## SnVO4 [Cmmm]
r2SCAN+U results
calculated band gap: 1.16 eV

## rhombohedral V16CuSi7O56 [R-3, #148]
r²SCAN results
remark: the magnetic order is undecided
largest atomic moment: 1.05 μB
magnetisation: 0.01 T
size of the spin polarisation at Fermi level: 46 %
lead of parallel spins over the best other order: 2 meV per magnetic atom

## orthorhombic CuYSrS3 [Pnma, #62]
r²SCAN results
bulk modulus: 59 GPa

## monoclinic CdLa2O4 [C2/m, #12]
HSE06 results
volume: 17.5 Å³ per atom

## MnZr3(P2O7)4 [P1], (010) surface
r²SCAN results
remark: may be polar
surface energy: 0.84 J/m²

## NbW2MoB4 [Amm2]
r²SCAN results
energy of formation: -0.54 eV per atom

## cubic InPdY2 [Fm-3m, #225]
r²SCAN results
energy of formation: -0.69 eV per atom

## Sc12Fe12B48F [P2/m], no spin
r²SCAN results
volume: 8.6 Å³ per atom

## triclinic Ba7Sr8GeO32 [P1, #1]
r²SCAN results
density: 4.97 g/cm³
energy above competing phases: 142 meV/atom
cohesive energy: 4.53 eV/atom

## hexagonal Ga3RuZr2 [P63/mmc, #194]
r²SCAN results
bulk modulus: 151 GPa

## ε-FeSi-type nickel monosilicide, (100)-oriented surface, non-spin-polarized
PBEsol results
surface energy: 1.04 J/m²

## monoclinic AlGa2AsTe2Se [Cm, #8]
r2SCAN+rVV10 results
density: 5.02 g/cm³
cohesive energy: 3.47 eV/atom

## monoclinic Zn8SbP7Se8S16 [Cm, #8]
r2SCAN+D4 results
shear modulus: 17 GPa
Young's modulus: 43 GPa

## cubic W2Zr [Fd-3m, #227]
r²SCAN results
net moment: 0.00 μB per atom

## Bi2Ge3O9 [P63/m]
G0W0 with spin-orbit coupling results
calculated band gap: 5.20 eV

## orthorhombic SnGe3O8 [Immm, #71]
r²SCAN results
density: 6.42 g/cm³
energy above competing phases: 42 meV/atom
cohesive energy: 4.92 eV/atom